DFT results

Compound; Space group; Theory; Result
trigonal SnSrF6; P312, no. 149; r2SCANh; "calculated widest gap near the Fermi level 7.709 eV; calculated gap between filled and empty levels 7.709 eV"
CaMg4Au2; P42/mnm; TM; density of states within about 0.4 eV of the Fermi level 0.403 states/eV per atom